With VASP (PBE), we obtain for B-containing Si(001) at +2.5% strain in equilibrium with a reservoir of As at Δμ = −0.66 eV a Δμ at which the surface clears of -0.829 eV, an averaged surface stress of 1.73 N/m, a distance in μ from phase coexistence of 0.14 eV and a ΔE_seg of -0.320 eV.